DFT (PBEsol) gives tetragonal Ca2PdSn (P4/mmm) a volume of 23.9 Å³ per atom.
HSE06+D3(BJ) gives monoclinic W2S3Te (Pm) a lowest optical phonon at the zone centre (negative if imaginary) of 119.5 cm⁻¹.
DFT (PBEsol) predicts that InAuSb2 (Cmmm) has a lowest optical phonon at the zone centre (negative if imaginary) of 56.33 cm⁻¹.
PET-OMAD-S (machine-learned potential) predicts that tetragonal Sr3CaMg2 (P4/mmm) has a bulk modulus of 17 GPa.
DFT (r2SCAN) gives rhombohedral Tl2SnPbBr6 (R3) a lowest optical phonon at the zone centre (negative if imaginary) of 28.66 cm⁻¹, a mean electronic relative permittivity of 4.659 and a long-wavelength refractive index (mean over directions) of 2.158.
hybrid DFT (HSE06) gives ferroelectric LiNbO3 (R3c) (+2.4% uniaxial strain along [0001]) a calculated smallest direct gap of 5.093 eV. Experimentally, unstrained LiNbO3 (R3c) has a smallest direct gap of 3.9 eV (single crystal, 298 K, direct transition).
DFT (PBEsol) gives monoclinic K3RbAg2Bi2 (Pm) a calculated band gap of 0.82 eV.
DFT (PBEsol) gives tetragonal Ta3CuZn2 (P4/mmm) (remark: without LO-TO splitting) a highest zone-center phonon frequency of 234 cm⁻¹.